formula & theory & new Ga–I bond length in the first product [Å] & Mayer bond order (MBO) of the newly formed Ga–I bond in the first product & q$_{Hirshfeld}$(Ga) in product 1 [e] & r_H–F (new bond in product 2) [Å] & Mayer bond order of the new H-F bond in the second product \\
\hline
gas-phase reaction GaF$_{3}$ + HI → GaF$_{2}$I + HF & ωB97X-D3(BJ) & 2.41 & 1.22 & 0.63 & 0.93 & 0.97 \\